Computed values

CoNi2Cu2 (R3m) (at 15 GPa) was studied in DFT-r2SCAN, where its density of states N(E) averaged over approximately E_F ± 0.2 eV equals 0.765 states/eV per atom, its near-E_F spin polarization equals -59.53 % and its largest local spin magnetic moment μ_spin equals 1.849 Bohr magnetons.
rhombohedral Zn₂SnSiO₆ (R3, rhombohedral) (+1% biaxial strain parallel to (112̄0)) was studied in PET-MAD-S 1.6 (machine-learned potential), where its strain energy equals 2.340 meV per atom and its mean in-plane stress (negative in compression) equals 3.760 GPa.
Within DFT-PBE, cubic IrNiSi (F4̄3m, cubic) is found to have a ΔH_f of 0.0 eV/atom.
trigonal TaV₂CN₂ (P3m1, trigonal) was studied in DFT-PBE, where its density of states N(E) averaged over approximately E_F ± 0.2 eV equals 0.534 states/eV per atom.
Within DFT-PBEsol, tetragonal Pb₂HfSnO₆ (I4mm, tetragonal) is found to have an electron effective mass of 0.32 m_e.
Within DFT-PBE, hexagonal HfCrN₂ (P6̄m2, hexagonal) is found to have a net magnetization of 0.4 μB/atom.
Pb2ZrTiO6 (Pmm2) was studied in DFT-PBEsol, where its average volume per atom equals 14 Å^3/atom.
Within DFT-PBE, MnSi (P213) (on the lattice of RhSi) is found to have an average nearest-neighbor distance of 2.385 Å and an avg. NN distance at the Mn site (7 neighbors) of 2.533 Å.